First-principles data

HfLaSbO6 [P312, no. 149] by DFT (r2SCAN) => volume 14 Å³ per atom
BiOF [Pbcm] by r2SCAN+D4 => formation energy -2.0 eV per atom
PtBaAs2(010) surface [Cmcm, no. 63] by DFT (r2SCAN) => surface energy 0.6 J/m²
Ni2Na3O6 [C2/m, no. 12] by DFT (r2SCAN) (remark: the magnetic order is undecided) => largest atomic moment 0.13 μB, magnetisation 0.10 T
Ti3VRe2O [Fd-3m] by DFT (r2SCAN) => density 10.01 g/cm³, energy above competing phases 70 meV/atom, states at Fermi level 0.36 per eV per atom
copper tantalum sulfide (Cu3TaS4) [I-42m, no. 121] by hybrid DFT (HSE06) => formation energy -0.7 eV per atom
Zr7VNi8As8 [Pm] by DFT (r2SCAN) => largest atomic moment 1.99 μB, magnetisation 0.00 T, size of the spin polarisation at Fermi level 0.00 %, lead of parallel spins over the best other order -30 meV per magnetic atom
Al2HgSiO6(100) surface [P2_1/c, no. 14] by DFT (r2SCAN) => surface energy 1.0 J/m²
AlGaTe2 [R3m, no. 160] by DFT (r2SCAN) => bulk modulus 18 GPa
AuCu5Ge5BO18 [P1, no. 1] by r2SCAN+U => largest atomic moment 0.69 μB, magnetisation 0.00 T, lead of parallel spins over the best other order -18 meV per magnetic atom
TiPb2GeO6(100) surface [Fm-3m, no. 225] by DFT (r2SCAN) => surface energy 0.8 J/m²
AlSr3LiSb2Se2 [P2_1/c, no. 14] by DD-r2SCANH with spin-orbit coupling => excess of the least direct gap over the band gap by DD-r2SCANH 0.08 eV